Simulation summary

compound, symmetry, system, theory, ballistic conductance per area (across the (111) plane) [×10¹⁵ S/m²]
Ge2 La1 Li1, Pnma, "r²SCAN meta-GGA geometry, axes labelled c, a, b from longest to shortest", r2SCAN + spin-orbit coupling, 0.191